DFT results

r2SCAN+rVV10 gives C10H8N2O4Zn (space group P-1, No. 2) an atomic volume of 9.6 Å³ per atom.
r2SCAN+U+rVV10 predicts that Cl6 Hg1 In1 V1 (space group C2, No. 5) has a ΔE_hull of 116 meV/atom, a calculated density of 3.37 g/cc and a ΔEf with SOC of -1.178 eV/atom.